First-principles data

According to PBEsol, HfTaN2 (Amm2) (+2% uniaxial strain along [001]) has a density of states within about 0.4 eV of the Fermi energy of 0.318 states/eV per atom, an elastic strain energy of 6.521 meV per atom and an axial stress under uniaxial loading (tensile positive) of 9.511 GPa. According to LDA, Ag6Cu6Sn3Sb (Pmm2) has a density of states within about 0.4 eV of the Fermi energy of 0.255 states/eV per atom.